{"formula": "tetragonal Sr4Bi2O", "sg": "I4mm, #107", "xc": "HSE06", "calculated band gap [eV]": 1.4}
{"formula": "tetragonal BaLuF5", "sg": "P4/nbm, #125", "xc": "HSE06", "calculated band gap [eV]": 8.7}
{"formula": "Mg4CdS5", "sg": "I4/m", "xc": "HSEsol", "calculated band gap [eV]": 3.0}
{"formula": "orthorhombic CuZn(OH)2F2", "sg": "Fdd2, #43", "xc": "r2SCAN+rVV10", "calculated band gap [eV]": 1.1}